{"formula": "C10H8N6Se2Zn", "sg": "Cmce", "case": "oxygen atom occupying a nitrogen lattice site (O_N), 8f site at (0, 0.1, 0.86)", "xc": "r2SCAN+rVV10 with HSE06 band edges", "zero-phonon transition energy for hole capture by the q = 0 defect [eV]": 2.10, "relaxation energy for hole capture in charge state 0 [eV]": 1.45, "average vibrational quantum for hole capture by a center of charge 0 [meV]": 69, "lower bound on the electron–phonon coupling strength (Huang–Rhys S) for hole capture at defect charge 0": 21.1, "crossing-point barrier for nonradiative multiphonon hole capture by the center in charge state 0 [eV]": 0.07}
{"formula": "hexagonal La2O3", "sg": "P-3m1", "case": "Al on La's site next to a vacancy of La", "xc": "r²SCAN", "remark": "Al_La–v_La can rearrange into a lower defect", "pair binding energy for (Al_La-V_La) (q = -3) from Al_La (q = 0) + V_La (q = -3) (positive = bound) [eV]": 0.41}
{"formula": "cubic ZnIn2S4", "sg": "Fd-3m", "case": "In vacancy", "xc": "r2SCAN with HSE06 band edges", "remark": "further charges may be stable", "ZPL energy for electron capture by the +2 charge state [eV]": 1.69, "lattice relaxation energy for electron capture by the +2 charge state [eV]": 0.66, "⟨ħω⟩ (e⁻ capture, initial q = +2) [meV]": 28, "HR factor S, lower limit (e⁻ capture, charge state +2)": 23.7, "configuration-coordinate crossing-point barrier for electron capture by the +2 charge state [eV]": 0.41, "PL peak position for radiative electron capture by the +2 charge state [eV]": 1.04}
{"formula": "IrO6PtSr2(110) surface", "sg": "C2/m", "case": "top layer Pt, then O, from the bulk band edges", "xc": "r²SCAN", "IP [eV]": 4.7}
{"formula": "Hg2Rb2SnTe4", "sg": "C2/m", "xc": "r2SCAN+rVV10 with HSE06 band edges", "depth of the n-type pinning level below EC [eV]": 0.36}
{"formula": "O9Pb3Ti2Zr", "sg": "Cm", "case": "zirconium monovacancy (V_Zr)", "xc": "r2SCAN with HSE06 band edges", "remark": "further charges may be stable", "transition level ε(0/-4) measured from the VBM [eV]": 0.60, "transition level ε(0/-4) measured down from the CBM [eV]": 2.78}
{"formula": "N3Sc4(0001) surface", "sg": "R-3m", "case": "top layer Sc, then N", "xc": "r²SCAN", "surface energy [J/m²]": 1.7}
{"formula": "DyNaSe2", "sg": "R-3m", "case": "hydrogen interstitial defect (H_i)", "xc": "HSE", "remark": "4f levels left out", "transition level ε(+1/-1) measured from the VBM [eV]": 1.49, "transition level ε(+1/-1) measured down from the CBM [eV]": 1.12}
{"formula": "InNZr2(10-10) surface", "sg": "P63/mmc", "case": "top layer half a plane of N, then Zr2In", "xc": "r²SCAN", "outward relaxation of surface N atoms relative to the slab center [Å]": -0.30}
{"formula": "Ru3Sb2Zr2(10-11) surface", "sg": "R3m", "case": "top layer Sb, then Ru, Zr, Ru, Sb and Ru, from the bulk band edges", "xc": "HSE", "IP [eV]": 4.3}
{"formula": "CuGaSeTe(11-1) surface", "sg": "Cc", "case": "top layer Se, then Ga and, on the other side, top layer Cu, then Se", "xc": "r2SCAN+rVV10", "average surface energy [J/m²]": 0.59, "average tensile surface stress (τ11 + τ22)/2 [N/m]": -0.2}
{"formula": "YbVO4 (ytterbium vanadate)", "sg": "I41/amd", "case": "(100) surface plane, top layer O, then YbVO2", "xc": "r²SCAN", "sphere-integrated magnetic moment of the topmost ytterbium atoms [μ_B]": 0.94}
{"formula": "O6RhSr3Y", "sg": "R-3c", "xc": "r²SCAN", "volume [A^3/atom]": 14}
{"formula": "Ti3Al", "sg": "P63/mmc", "case": "(10-10) surface, ending in 2 Ti over TiAl", "xc": "r²SCAN", "average surface stress (fxx + fyy)/2 (positive in tension) [N/m]": 1.6}
{"formula": "BaGa2As2", "sg": "P21/c", "case": "O on As's site, site 4e at 0.29 0.11 0.97", "xc": "r2SCAN+rVV10 with HSE06 band edges", "zero-phonon transition energy for hole capture by the q = -2 defect [eV]": 1.48, "relaxation energy for hole capture in charge state -2 [eV]": 0.39, "average vibrational quantum for hole capture by a center of charge -2 [meV]": 18, "crossing-point barrier for nonradiative multiphonon hole capture by the center in charge state -2 [eV]": 0.78, "free-to-bound emission peak (radiative hole capture, initial q = -2) [eV]": 1.10, "emission FWHM at 300 K for hole capture in charge state -2 [eV]": 0.34}
{"formula": "CdSb2(100) surface", "sg": "I4122", "case": "top layer 2 Sb, then Sb, from the bulk band edges", "xc": "HSE", "IP [eV]": 5.1}
{"formula": "AlTi3N4", "sg": "Pm-3m", "case": "N migration by the vacancy mechanism, path: the easiest", "xc": "r2SCAN on a learned potential's paths", "activation barrier for hopping [eV]": 3.12}
{"formula": "Bi2O2(SO4)", "sg": "C2/c", "case": "(110) surface, ending in O (out of 5 O) over O (out of OS), S (out of OS), 4 O (out of 5 O) and Bi", "xc": "r²SCAN", "ESS − EV (filled surface states) [eV]": 0.14, "average surface stress (fxx + fyy)/2 (positive in tension) [N/m]": 0.3}
{"formula": "AlCo2Hf(110) surface", "sg": "Fm-3m", "case": "top layer AlCo2Hf, then AlCo2Hf", "xc": "r²SCAN", "average surface stress (fxx + fyy)/2 (positive in tension) [N/m]": 2.4}
{"formula": "Ba2Se4Si", "sg": "P21/m", "case": "aluminum atom occupying a silicon lattice site (Al_Si), Δμ at the growth limit of lowest defect ΔHf", "xc": "r2SCAN+rVV10 with HSE06 band edges", "remark": "further charges may be stable", "formation energy ΔEf with the Fermi level at the center of the bandgap [eV]": -0.36}
{"formula": "BaClO2Sb", "sg": "Cmcm", "case": "antisite oxygen on the chlorine sublattice (O_Cl), Δμ at the growth limit of lowest defect ΔHf", "xc": "r2SCAN with HSE06 band edges", "remark": "further charges may be stable", "formation energy ΔEf with the Fermi level at the center of the bandgap [eV]": 1.08}
{"formula": "N12P6SZn4", "sg": "I-43m", "case": "carbon atom occupying a nitrogen lattice site (C_N)", "xc": "r2SCAN with HSE06 band edges", "unpaired electron number in the q = +1 state": 0.00, "unpaired electron number in the q = 0 state": 1, "unpaired electron number in the q = -1 state": 0.00}
{"formula": "AlErPt(100) surface", "sg": "Pnma", "case": "top layer Er, then Al", "xc": "r²SCAN", "average surface stress (fxx + fyy)/2 (positive in tension) [N/m]": 1.4}
{"formula": "As4Cd2Sn(100) surface", "sg": "Pnma", "case": "top layer As, then Cd2SnAs", "xc": "r2SCAN+rVV10", "E_vac − EF [eV]": 5.0}
{"formula": "CoMgO12P4(001) surface", "sg": "C2/c", "case": "top layer 2 O, then O, from the bulk band edges", "xc": "r2SCAN+U", "IP [eV]": 8.7}
{"formula": "InKTe2(110) surface", "sg": "I4/mcm", "case": "top layer half a plane of K, then Te, from the bulk band edges", "xc": "HSE", "electron affinity (EA) [eV]": 2.1}
{"formula": "Ni7PtSi8", "sg": "P-1", "case": "neutral platinum monovacancy (V_Pt), under platinum-rich conditions", "xc": "r²SCAN", "defect formation enthalpy ΔHf [eV]": 2.6}
{"formula": "wurtzite gallium mononitride", "sg": "P63mc", "case": "oxygen atom occupying a nitrogen lattice site paired with a nitrogen monovacancy (O_N–V_N)", "xc": "HSE", "pair binding energy for (O_N-V_N) (q = +4) from O_N (q = +1) + V_N (q = +3) (positive = bound) [eV]": -1.21, "pair binding energy for (O_N-V_N) (q = +2) from O_N (q = +1) + V_N (q = +1) (positive = bound) [eV]": -0.39, "pair binding energy for (O_N-V_N) (q = +1) from O_N (q = +1) + V_N (q = 0) (positive = bound) [eV]": 0.23, "pair binding energy for (O_N-V_N) (q = 0) from O_N (q = +1) + V_N (q = -1) (positive = bound) [eV]": 0.88}
{"formula": "OsV(100) surface", "sg": "Pm-3m", "case": "top layer Os, then V", "xc": "r²SCAN", "E_vac − EF [eV]": 4.4}
{"formula": "BaPdS2", "sg": "Cmcm", "case": "nitrogen atom occupying a sulfur lattice site (N_S)", "xc": "HSE", "remark": "further charges may be stable", "transition level ε(+1/0) measured from the VBM [eV]": 0.71, "transition level ε(+1/0) measured down from the CBM [eV]": 0.48}
{"formula": "Al4ScY3(100) surface", "sg": "P4/mmm", "case": "top layer half a plane of Al, then Y3Sc", "xc": "r²SCAN", "average surface energy [J/m²]": 1.45, "average tensile surface stress (τ11 + τ22)/2 [N/m]": 0.6}
{"formula": "AsNbO5", "sg": "P4/n", "case": "antisite arsenic on the niobium sublattice (As_Nb)", "xc": "r2SCAN with HSE06 band edges", "remark": "further charges may be stable", "ZPL energy for electron capture by the +1 charge state [eV]": 3.00, "lattice relaxation energy for electron capture by the +1 charge state [eV]": 1.31, "⟨ħω⟩ (e⁻ capture, initial q = +1) [meV]": 56, "HR factor S, lower limit (e⁻ capture, charge state +1)": 23.3, "configuration-coordinate crossing-point barrier for electron capture by the +1 charge state [eV]": 0.55, "PL peak position for radiative electron capture by the +1 charge state [eV]": 1.69}